Computed values

GaAlP2 (P3m1), (11-20) slab, 5.8 Å thick film / DFT-LDA / E_vac − E_VBM: 5.91 eV
PtIrSi2 (Pmn21), substitutional As on the Si site (site 1 of 2), 1 in every 16 substituted / DFT (PBE) / DOS within ~0.4 eV of EF: 0.177 states/eV per atom
InGaScN3 (Pm) / DFT-LDA (remark: doubtful: it includes the strain energy of another functional's geometry) / mixing enthalpy with respect to P21/m Sc2InN3 and P21/m Ga2InN3: 55.19 meV per atom
MoWTe4 (C2/m) / rev-vdW-DF2 / computed bandgap: 0.77 eV
brookite TiO2 / r2SCAN meta-GGA / computed bandgap: 2.77 eV; vs lab value: band gap 3.3 eV (brookite)
LaTbTe6 (Amm2), two-dimensional crystal, 2L / r2SCAN meta-GGA (remark: not the ground state; doubtful: the cells may be in different spin or electronic states, so their differences needn't come from the stated change) / DOS within ~0.2 eV of EF: 0.430 states/eV per atom / spin polarization near the Fermi level: -49.10 %
hexagonal TiB2 / PET-OMAD-S (machine-learned potential) / E_form: -1.13 eV per atom; vs lab value: formation enthalpy -1.0109 eV/atom (298 K)
InBi2SbS6 (Cm) / HSE06@PBE / computed bandgap: 1.66 eV
TiZr2HfS4O4 (C2) / DFT (PBEsol) / average distance between O and its 3 nearest neighbours: 2.169 Å / average distance between S and its 3 nearest neighbours: 2.550 Å
HfZrS4 (C2/m), sheet, 2 layers / rev-vdW-DF2 / computed bandgap: 1.06 eV
NiCoFe (I4mm), (100) slab, 4.9 Å thick film / DFT (PBEsol) / mean nearest-neighbor separation: 2.342 Å / separation of the film's two opposite outermost atomic planes: 3.523 Å / shortest interatomic distance: 2.265 Å
GaBAsSb (R3m), neutral Sb vacancy, 28-atom cell / DFT (PBEsol) / computed electronic gap between occupied and empty levels: 0.000 eV
6H-ZnS, (10-10) slab, 10.8 Å thick film / MACE-MPA-0 (machine-learned potential) / surface energy per unit area: 0.77 J/m²
HgK2As (P63/mmc), (10-10) slab, 9.0 Å thick film / DFT (PBE) / conduction band minimum below the vacuum level: 2.15 eV
chalcopyrite MgSiAs2 (I-42d) / DFT (PBEsol) / cell volume per atom: 23.4 Å3/atom
3R-NiAgO2 (R-3m), neutral missing Ag atom, 28-atom host supercell / DFT (PBE) / DOS within ~0.4 eV of EF: 0.466 states/eV per atom / spin polarization near the Fermi level: 64.91 % / M_tot per cell: 5.556 Bohr magnetons / maximum atom-resolved spin moment: 1.066 Bohr magnetons